formula  space group  functional  remark  result
NaPS₂  #8  HSE  -  calculated lowest direct bandgap 1.66 eV; density 2.20 g/cm3; formation energy ΔE_cp relative to the most competing phases 264 meV per atom
La2Mn2AlGe3  I-4m2  r²SCAN  -  volume per atom 21.2 Å^3/atom
BaBOF₃  #9  r²SCAN  -  density 4.81 g/cm3; cohesive energy E_c 5.84 eV atom⁻¹
Na₂TiO₃  #12  r²SCAN  -  magnetic moment 0.00 Bohr magnetons per atom
RbF₂  #139  r²SCAN  -  E_f -2.04 eV atom⁻¹
Cs₂BiOF₃  #26  HSE  -  calculated lowest direct bandgap 4.15 eV
CaZn₂N₂  #73  r²SCAN  -  magnetic moment 0.00 Bohr magnetons per atom
Lu₂Co₃OsSi₄  #115  r²SCAN  -  magnetic moment 0.00 Bohr magnetons per atom
Na2Si3TeO10  P-1  the RPA on the volume (on PBEsol's orbitals)  -  RPA atomic volume 10.57 Å^3/atom
Fr2CdNiF6  P63/mmc  r2SCAN+U  -  volume per atom 17.4 Å^3/atom
Ba2La2Co4O11  Pmmm  r2SCAN+U  -  magnetic moment 0.00 Bohr magnetons per atom
MoOsIr  #11  r²SCAN  -  −ΔE for reaction with Fe(s) 0.02 eV atom⁻¹; relative mass increase Δm/m_0 for the first Fe uptake step 16.9 %
Sr₃AlN₃  #176  HSE  -  volume per atom 19.1 Å^3/atom
Mn₇Rh₃  #65  r²SCAN  -  maximum magnetic moment on an individual atom 3.82 Bohr magnetons; magnetization 0.00 T; abs(P(E_F)) 0.0 %; magnetic energy difference ΔE = E_other − E_FM (lowest-energy other order) -267 meV per magnetic atom
spiroffite (Mn₂Te₃O₈)  -  r2SCAN+U  -  density 4.99 g/cm3; formation energy ΔE_cp relative to the most competing phases -18 meV per atom
K2CrCl4  Cmce  r2SCAN+rVV10  the magnetic order is undecided  magnetic moment 0.57 Bohr magnetons per atom